Computed values

Within scalar-relativistic LDA, an isolated neutral Li–Se atom pair (ΔE = E_pair − ΣE_atom, lowest electronic state identified) (remark: not checked against measurements) is found to have an interaction energy (1.4 Å apart) of 2.660 eV, an interaction energy (1.5 Å apart) of 0.742 eV, an interaction energy (1.6 Å apart) of -0.584 eV, an interaction energy (1.8 Å apart) of -2.214 eV and an interaction energy (2 Å apart) of -3.094 eV.